Relaxed structures from a DFT study of SiHC(CH3)(NCH3)2 adsorbed on Ni(111)

They can include metastable forms and reference structures, such as a clean host or a free molecule. Learned potentials proposed many of the starting structures, and made any amorphous part.

A slab (C4H10N2Ni64Si, net moment 39.5 μB), relaxed in rev-vdW-DF2 with the first 32 atoms held:
81
Lattice="9.8909 0 0 -4.9455 8.5658 0 0 0 22.5" pbc="T T F"
Ni 0 0 6
Ni 2.473 0 6
Ni 4.946 0 6
Ni 7.418 0 6
Ni -1.236 2.141 6
Ni 1.236 2.141 6
Ni 3.709 2.141 6
Ni 6.182 2.141 6
Ni -2.473 4.283 6
Ni 0 4.283 6
Ni 2.473 4.283 6
Ni 4.946 4.283 6
Ni -3.709 6.424 6
Ni -1.236 6.424 6
Ni 1.236 6.424 6
Ni 3.709 6.424 6
Ni 0 1.428 8.019
Ni 2.473 1.428 8.019
Ni 4.946 1.428 8.019
Ni 7.418 1.428 8.019
Ni -1.236 3.569 8.019
Ni 1.236 3.569 8.019
Ni 3.709 3.569 8.019
Ni 6.182 3.569 8.019
Ni -2.473 5.71 8.019
Ni 0 5.71 8.019
Ni 2.473 5.71 8.019
Ni 4.946 5.71 8.019
Ni -3.709 7.852 8.019
Ni -1.236 7.852 8.019
Ni 1.236 7.852 8.019
Ni 3.709 7.852 8.019
Ni 1.26 0.73 10.036
Ni 6.168 0.686 10.042
Ni 8.671 0.717 10.005
Ni 4.943 2.842 10.026
Ni 7.419 2.835 10.008
Ni 2.486 2.853 10.047
Ni -1.229 4.993 10.028
Ni 3.705 4.988 10.021
Ni 6.175 4.994 10.01
Ni -2.454 7.131 10.049
Ni 2.486 7.129 9.999
Ni 4.953 7.144 10.016
Ni 3.74 0.69 10.086
Ni 0.014 2.886 10.066
Ni 1.24 4.998 10.063
Ni 0.001 7.123 10.055
Ni 0.029 0.01 12.015
Ni 7.492 0.022 11.963
Ni 6.165 2.11 12.006
Ni 8.658 2.127 12.004
Ni 7.345 4.222 11.956
Ni 4.936 4.257 12.019
Ni 3.763 6.412 12.005
Ni 6.152 6.424 12.007
Ni 1.332 6.479 12.031
Ni -2.487 8.562 12.043
Ni 3.728 2.1 12.054
Ni 1.242 2.159 12.062
Ni 2.528 4.274 12.087
Ni -1.335 6.375 12.091
Ni -0.065 4.29 12.193
Ni -0.022 8.472 12.252
N -0.745 5.467 13.728
N 0.816 7.332 13.706
H 7.321 0.235 13.874
Si 1.391 4.562 13.932
H 7.396 4.281 13.987
C 0.331 6.172 14.463
C 1.849 8.032 14.486
C -1.764 4.843 14.602
H 2.614 7.332 14.875
H 1.193 3.62 15.101
H -2.326 5.611 15.155
H 6.347 0.032 15.321
H -1.321 4.116 15.302
C 0.045 6.459 15.928
H -0.725 7.245 16.029
H 0.954 6.801 16.436
H -0.292 5.562 16.457

A slab (C4H10N2Ni64Si, net moment 38.9 μB), relaxed in rev-vdW-DF2 with the first 32 atoms held:
81
Lattice="9.8909 0 0 -4.9455 8.5658 0 0 0 22.5" pbc="T T F"
Ni 0 0 6
Ni 2.473 0 6
Ni 4.946 0 6
Ni 7.418 0 6
Ni -1.236 2.141 6
Ni 1.236 2.141 6
Ni 3.709 2.141 6
Ni 6.182 2.141 6
Ni -2.473 4.283 6
Ni 0 4.283 6
Ni 2.473 4.283 6
Ni 4.946 4.283 6
Ni -3.709 6.424 6
Ni -1.236 6.424 6
Ni 1.236 6.424 6
Ni 3.709 6.424 6
Ni 0 1.428 8.019
Ni 2.473 1.428 8.019
Ni 4.946 1.428 8.019
Ni 7.418 1.428 8.019
Ni -1.236 3.569 8.019
Ni 1.236 3.569 8.019
Ni 3.709 3.569 8.019
Ni 6.182 3.569 8.019
Ni -2.473 5.71 8.019
Ni 0 5.71 8.019
Ni 2.473 5.71 8.019
Ni 4.946 5.71 8.019
Ni -3.709 7.852 8.019
Ni -1.236 7.852 8.019
Ni 1.236 7.852 8.019
Ni 3.709 7.852 8.019
Ni 1.23 0.707 10.049
Ni 3.684 0.701 10.041
Ni 6.174 0.716 10.01
Ni 8.664 0.721 10.041
Ni 2.49 2.863 10.006
Ni 4.971 2.859 10.002
Ni -1.239 4.999 10.018
Ni 1.237 4.983 10.028
Ni 3.713 4.99 10.028
Ni 6.196 5 10.031
Ni -0.005 7.126 10.025
Ni 2.47 7.127 10.018
Ni 0.025 2.836 10.067
Ni 7.467 2.846 10.064
Ni -2.478 7.159 10.072
Ni 4.943 7.15 10.055
Ni 6.213 2.144 12.004
Ni 3.821 2.172 11.962
Ni -0.053 4.328 12.026
Ni 4.954 4.286 12.024
Ni 7.416 4.274 12.035
Ni -1.264 6.434 12.036
Ni 1.215 6.42 12.031
Ni 3.687 6.384 12.016
Ni 6.158 6.395 12.04
Ni -0.012 8.545 11.996
Ni 2.405 8.535 11.97
Ni 1.436 2.135 12.06
Ni 2.464 4.305 12.082
Ni 4.865 8.505 12.116
Ni -1.195 2.101 12.21
Ni -2.547 8.517 12.203
N -0.524 0.95 13.708
N 1.888 1.175 13.72
Si 0.77 3.484 13.822
H 3.994 1.402 13.939
H 7.466 0.043 13.999
C 0.624 1.534 14.415
C 8.286 0.488 14.598
C 3.079 1.438 14.564
H 1.391 4.154 15.03
H 3.054 2.42 15.062
H 7.84 1.319 15.171
H 3.18 0.641 15.32
H 3.688 8.268 15.289
C 0.65 1.292 15.921
H 0.796 0.223 16.153
H -0.287 1.627 16.381
H 1.456 1.863 16.395

A slab (C4H10N2Ni64Si, net moment 38.5 μB), relaxed in rev-vdW-DF2 with the first 32 atoms held:
81
Lattice="9.8909 0 0 -4.9455 8.5658 0 0 0 22.5" pbc="T T F"
Ni 0 0 6
Ni 2.473 0 6
Ni 4.946 0 6
Ni 7.418 0 6
Ni -1.236 2.141 6
Ni 1.236 2.141 6
Ni 3.709 2.141 6
Ni 6.182 2.141 6
Ni -2.473 4.283 6
Ni 0 4.283 6
Ni 2.473 4.283 6
Ni 4.946 4.283 6
Ni -3.709 6.424 6
Ni -1.236 6.424 6
Ni 1.236 6.424 6
Ni 3.709 6.424 6
Ni 0 1.428 8.019
Ni 2.473 1.428 8.019
Ni 4.946 1.428 8.019
Ni 7.418 1.428 8.019
Ni -1.236 3.569 8.019
Ni 1.236 3.569 8.019
Ni 3.709 3.569 8.019
Ni 6.182 3.569 8.019
Ni -2.473 5.71 8.019
Ni 0 5.71 8.019
Ni 2.473 5.71 8.019
Ni 4.946 5.71 8.019
Ni -3.709 7.852 8.019
Ni -1.236 7.852 8.019
Ni 1.236 7.852 8.019
Ni 3.709 7.852 8.019
Ni 3.714 0.714 10.025
Ni 8.66 0.702 9.994
Ni 0.034 2.861 9.991
Ni 7.395 2.861 9.989
Ni -1.231 4.987 10.021
Ni 1.261 4.997 10.017
Ni 3.714 4.982 10.044
Ni 6.166 4.997 10.016
Ni -2.469 7.129 10.028
Ni 0.009 7.129 10.029
Ni 1.231 0.719 10.063
Ni 6.198 0.719 10.063
Ni 2.46 2.83 10.092
Ni 4.97 2.831 10.095
Ni 2.482 7.154 10.058
Ni 4.948 7.154 10.058
Ni -1.232 2.211 11.833
Ni 0.051 4.315 12.032
Ni 7.377 4.314 12.027
Ni -1.23 6.418 12.038
Ni 1.254 6.409 12.017
Ni 3.715 6.388 12.035
Ni 6.177 6.41 12.017
Ni -2.442 8.541 12.005
Ni -0.019 8.543 12.005
Ni 3.714 2.118 12.061
Ni 2.474 4.25 12.053
Ni 4.953 4.252 12.052
Ni 2.505 8.549 12.105
Ni 4.928 8.548 12.107
Ni 1.168 2.091 12.297
Ni 6.261 2.091 12.298
N 0.043 1.06 13.716
N 7.385 1.061 13.715
Si -1.234 3.644 13.7
C 8.66 1.693 14.249
H -3.169 8.542 14.242
H 0.712 8.535 14.241
C 0.903 0.425 14.743
C 6.529 0.421 14.742
H -1.237 4.352 15.029
H -4.574 8.181 15.271
H 2.118 8.179 15.269
H 6.148 1.149 15.477
H 1.28 1.155 15.477
C 8.66 1.785 15.783
H -0.351 2.344 16.126
H 7.779 2.343 16.126
H 8.66 0.801 16.274
